{"formula": "non-crystalline In-Ga oxide of metal composition In:Ga = 1:2", "case": "Ga atom (bonded to 5 O; to 4 O without the defect; 3.36 Å from the defect) at an O vacancy with one H 3.6 Å away (charge -1; as H on metal; the missing O was bonded to 1 In and 2 Ga; the metals nearest to the vacant site are In at 1.5 Å, Ga at 1.7 Å, In at 2.5 Å, Ga at 3.0 Å and Ga at 3.3 Å)", "xc": "r2SCAN meta-GGA", "remark": "not checked against measurements; a learned potential made the glass; metals trap two of the electrons, and in HSE06 such forms are almost never as stable as charge +1; without the cell's charged background, about 0.2 eV higher per unit of positive charge; with the core hole its sign may differ", "Ga 1s BE shift (initial state only) vs. mean Ga BE of the defect-free film [eV]": -0.16, "initial-state contribution to the Ga 1s binding energy shift, referenced to the same atom with no defect present [eV]": -0.30}
{"formula": "amorphous 2:3:1 indium-gallium-zinc oxide", "case": "Ga atom (neighbours O at 1.86, 1.91, 1.94 and 2.26 Å; H at 1.68 Å; nearest metal Zn at 3.02 Å; 1.68 Å from the defect) at an O vacancy with one H 5.5 Å away (charge +1; as H on metal; the missing O was bonded to 1 In and 2 Ga; the metals nearest to the vacant site are Ga at 1.8 Å, Ga at 2.1 Å, In at 2.3 Å, Ga at 2.8 Å and Ga at 3.3 Å)", "xc": "r2SCAN meta-GGA", "remark": "not checked against measurements; a learned potential made the glass; without the cell's charged background, about 0.2 eV higher per unit of positive charge; with the core hole its sign may differ", "Ga 1s BE shift (initial state only) vs. mean Ga BE of the defect-free film [eV]": 0.66, "initial-state contribution to the Ga 1s binding energy shift, referenced to the same atom with no defect present [eV]": 0.28}
{"formula": "amorphous Ga-Zn oxide (Ga:Zn = 2:1)", "case": "Ga atom (neighbours O at 1.83, 1.87 and 1.91 Å; H at 1.65 Å; nearest metal Zn at 2.89 Å; 1.65 Å from the defect) at an O vacancy holding one H (charge -1; as H on metal; the missing O was bonded to 2 Ga and 1 Zn; nearest metals Ga at 1.4 Å, Zn at 1.8 Å, Ga at 2.2 Å, Ga at 3.1 Å and Ga at 3.2 Å)", "xc": "r2SCAN meta-GGA", "remark": "not checked against measurements; a learned potential made the glass; metals trap two of the electrons; without the cell's charged background, about 0.2 eV higher per unit of positive charge; with the core hole its sign may differ", "Ga 1s BE shift (initial state only) vs. mean Ga BE of the defect-free film [eV]": 0.76, "initial-state contribution to the Ga 1s binding energy shift, referenced to the same atom with no defect present [eV]": 0.63}
{"formula": "non-crystalline Ga-Zn oxide of metal composition Ga:Zn = 5:1", "case": "Ga atom (bonded to 4 O; 2.43 Å from the defect) at interstitial H (charge +1; as a hydroxyl; nearest metals Ga at 2.4 Å, Ga at 2.4 Å, Ga at 2.4 Å, Ga at 2.5 Å and Ga at 2.9 Å)", "xc": "r2SCAN meta-GGA", "remark": "not checked against measurements; a learned potential made the glass; without the cell's charged background, about 0.2 eV higher per unit of positive charge; with the core hole its sign may differ", "Ga 1s BE shift (initial state only) vs. mean Ga BE of the defect-free film [eV]": 0.05, "initial-state contribution to the Ga 1s binding energy shift, referenced to the same atom with no defect present [eV]": 0.04}
{"formula": "non-crystalline In-Ga oxide of metal composition In:Ga = 1:5", "case": "Ga atom (with a share of the trapped electrons; neighbours O at 1.89, 1.89 and 1.91 Å; nearest metal In at 2.58 Å; 3.81 Å from the defect) at an O vacancy holding one H (charge -1; as H on metal; the missing O was bonded to 3 Ga; nearest metals Ga at 1.7 Å, Ga at 1.8 Å, Ga at 2.2 Å, In at 3.2 Å and Ga at 3.4 Å)", "xc": "r2SCAN meta-GGA", "remark": "not checked against measurements; a learned potential made the glass; metals trap two of the electrons, and in HSE06 such forms are almost never as stable as charge +1; without the cell's charged background, about 0.2 eV higher per unit of positive charge; with the core hole its sign may differ", "Ga 1s BE shift (initial state only) vs. mean Ga BE of the defect-free film [eV]": -0.42, "initial-state contribution to the Ga 1s binding energy shift, referenced to the same atom with no defect present [eV]": 0.04}
{"formula": "amorphous In-Ga oxide (In:Ga = 1:1)", "case": "Ga atom (bonded to 4 O; 2.65 Å from the defect) at interstitial H (charge -1; as H on metal; nearest metals Ga at 1.7 Å, In at 1.8 Å, Ga at 2.7 Å, In at 3.1 Å and Ga at 3.3 Å)", "xc": "r2SCAN meta-GGA", "remark": "not checked against measurements; a learned potential made the glass; usually not the lowest form at this charge; includes a lasting rearrangement of the glass; without the cell's charged background, about 0.2 eV higher per unit of positive charge; with the core hole its sign may differ", "Ga 1s BE shift (initial state only) vs. mean Ga BE of the defect-free film [eV]": 0.49, "initial-state contribution to the Ga 1s binding energy shift, referenced to the same atom with no defect present [eV]": 0.27}
{"formula": "Ga2O3 in the amorphous state", "case": "Ga atom (neighbours O at 1.85, 1.85 and 1.89 Å; H at 1.57 Å; nearest metal Ga at 2.97 Å; 1.57 Å from the defect) at interstitial H (charge -1; as H on metal; nearest metals Ga at 1.6 Å, Ga at 1.8 Å, Ga at 2.8 Å, Ga at 2.8 Å and Ga at 3.0 Å)", "xc": "r2SCAN meta-GGA", "remark": "not checked against measurements; a learned potential made the glass; usually not the lowest form at this charge; includes a lasting rearrangement of the glass; without the cell's charged background, about 0.2 eV higher per unit of positive charge; with the core hole its sign may differ", "Ga 1s BE shift (initial state only) vs. mean Ga BE of the defect-free film [eV]": 0.05, "initial-state contribution to the Ga 1s binding energy shift, referenced to the same atom with no defect present [eV]": 0.06}
{"formula": "amorphous 3:2:1 indium-gallium-zinc oxide", "case": "Ga atom (with a share of the trapped electrons; neighbours O at 1.85, 1.90 and 1.91 Å; nearest metal Ga at 2.38 Å; 1.56 Å from the defect) at an O vacancy holding one H (charge -1; as H on metal; the missing O was bonded to 2 In and 2 Ga; nearest metals Ga at 1.6 Å, Ga at 1.7 Å, In at 2.5 Å, In at 2.9 Å and In at 3.5 Å)", "xc": "r2SCAN meta-GGA", "remark": "not checked against measurements; a learned potential made the glass; metals trap two of the electrons, and in HSE06 such forms are almost never as stable as charge +1; includes a lasting rearrangement of the glass; without the cell's charged background, about 0.2 eV higher per unit of positive charge; with the core hole its sign may differ", "Ga 1s BE shift (initial state only) vs. mean Ga BE of the defect-free film [eV]": -0.10, "initial-state contribution to the Ga 1s binding energy shift, referenced to the same atom with no defect present [eV]": -0.21}
{"formula": "amorphous 3:1:1 indium-gallium-zinc oxide", "case": "Ga atom (bonded to 4 O; 2.52 Å from the defect) at interstitial H (charge -1; as a hydroxyl; nearest metals Ga at 2.5 Å, In at 2.7 Å, Ga at 2.7 Å, In at 2.9 Å and Ga at 3.1 Å)", "xc": "r2SCAN meta-GGA", "remark": "not checked against measurements; a learned potential made the glass; it may ionize in a larger cell; metals trap two of the electrons, and in HSE06 such forms are almost never as stable as charge +1; includes a lasting rearrangement of the glass; without the cell's charged background, about 0.2 eV higher per unit of positive charge; with the core hole its sign may differ", "Ga 1s BE shift (initial state only) vs. mean Ga BE of the defect-free film [eV]": -0.29, "initial-state contribution to the Ga 1s binding energy shift, referenced to the same atom with no defect present [eV]": -0.20}
{"formula": "non-crystalline Ga-Zn oxide of metal composition Ga:Zn = 1:2", "case": "Ga atom (bonded to 4 O; 2.17 Å from the defect) at an O vacancy (charge +2; the missing O was bonded to 1 Ga and 2 Zn; nearest metals Zn at 1.9 Å, Ga at 2.2 Å, Zn at 2.6 Å, Ga at 3.2 Å and Ga at 3.9 Å)", "xc": "r2SCAN meta-GGA", "remark": "not checked against measurements; a learned potential made the glass; includes a lasting rearrangement of the glass; without the cell's charged background, about 0.2 eV higher per unit of positive charge; with the core hole its sign may differ", "Ga 1s BE shift (initial state only) vs. mean Ga BE of the defect-free film [eV]": 0.56, "initial-state contribution to the Ga 1s binding energy shift, referenced to the same atom with no defect present [eV]": 0.64}
{"formula": "non-crystalline Ga-Zn oxide of metal composition Ga:Zn = 1:1", "case": "Ga atom (bonded to 4 O; 3.28 Å from the defect) at interstitial H (charge -1; as H on metal; nearest metals Zn at 1.7 Å, Zn at 1.7 Å, Zn at 3.2 Å, Ga at 3.3 Å and Ga at 3.3 Å)", "xc": "r2SCAN meta-GGA", "remark": "not checked against measurements; a learned potential made the glass; usually not the lowest form at this charge; without the cell's charged background, about 0.2 eV higher per unit of positive charge; with the core hole its sign may differ", "Ga 1s BE shift (initial state only) vs. mean Ga BE of the defect-free film [eV]": -0.63, "initial-state contribution to the Ga 1s binding energy shift, referenced to the same atom with no defect present [eV]": -0.53}
{"formula": "amorphous In-Ga-Zn oxide (In:Ga:Zn = 1:4:1)", "case": "Ga atom (bonded to 4 O; 3.68 Å from the defect) at an O vacancy holding one H (charge +1; as H on metal; the missing O was bonded to 1 In and 2 Ga; nearest metals Ga at 2.1 Å, In at 2.5 Å, Ga at 2.6 Å, Ga at 3.2 Å and Ga at 3.4 Å)", "xc": "r2SCAN meta-GGA", "remark": "not checked against measurements; a learned potential made the glass; without the cell's charged background, about 0.2 eV higher per unit of positive charge; with the core hole its sign may differ", "Ga 1s BE shift (initial state only) vs. mean Ga BE of the defect-free film [eV]": 0.01, "initial-state contribution to the Ga 1s binding energy shift, referenced to the same atom with no defect present [eV]": 0.06}